First-principles data

Crystal & System & Functional & Remark & Result \\
\hline
the reaction Si2H6* + F* → SiH3SiH2* + HF* on Si-terminated C54-TiSi2(111) precovered with 15.4 F per nm² & 1.36 nm² cell & optB88-vdW//rev-vdW-DF2 & the same calculation in rev-vdW-DF2 missed its lab check on clean surfaces' barriers; the layer has a lower arrangement that the search missed; the surface itself rearranges; the layer rearranges into a lower form than its reference; may include a further rebuilding of the surface; it binds differently on the clean surface & energy of the transition state less that on the clean surface, both relative to the gas 0.47 eV \\
α-cristobalite SiO$_{2}$(101) at a hydroxyl coverage of 4.9 nm⁻² (one OH per silanol Si) & reaction O-H* + GeCl4 + NMe3 → O-GeCl3* + NMe3·HCl (first ligand exchange), 1.63 nm² cell & transition-state theory on HSE06-D3(BJ)//r2SCAN+rVV10 & r2SCAN+rVV10 missed its lab check on barriers; the products lie above the transition state & log10 of the rate constant of crossing the barrier in s⁻¹ (from the adsorbed state, 100 °C) 2.9; log10 of the rate constant of crossing the barrier in s⁻¹ (from the adsorbed state, 200 °C) 4.8; log10 of the rate constant of crossing the barrier in s⁻¹ (from the adsorbed state, 300 °C) 6.0; log10 of the rate constant of crossing the barrier in s⁻¹ (from the adsorbed state, 400 °C) 6.8 \\
Br in place of one Si atom 3.4 Å below the Si/Ti-terminated TiSi(210) surface & axes b < c < a & rev-vdW-DF2 & this method missed its lab check on pure metals & substitution energy (Br taken from gaseous HBr minus ½ H2, Si returned to solid Si) 2.71 eV; segregation energy (from the like site 5.0 Å deep, negative if this site is favored) -0.16 eV \\
(100)-oriented Si$_{0.5}$Ge$_{0.5}$ with a 2×1 surface whose dimer atoms each carry one H & etch step (*Ge)2(*SiH)Ge• + ClF3(g) → (*Ge)2(*SiH)GeF + ClF2(g) (the dangling bond taking F from ClF3), 1.22 nm² cell & RPBE//r2SCAN+rVV10 & r2SCAN+rVV10 missed its lab check on barriers; a structure isn't fully relaxed; no saddle was found; one random arrangement of the alloy; other bonds change too; semilocal DFT tends to lower or remove radicals' barriers & overall barrier (largest rise from any state to a later one, desorption included) 1.80 eV \\